Q: What does optB88-vdW give for W2IrNi [No. 25]?
A: The energy of formation is -0.1 eV/atom.

Q: What does optB88-vdW give for WPtS3Se [No. 8]?
A: The energy of formation is -0.4 eV/atom.

Task: estimate the HSE06 result for RbAgC2 [No. 123] (remark: doubtful: it includes the strain energy of another functional's geometry).
Answer: energy of formation 0.3 eV/atom

Q: What does r2SCAN give for W2MoC3 [Cm]?
A: The energy of formation is -0.2 eV/atom.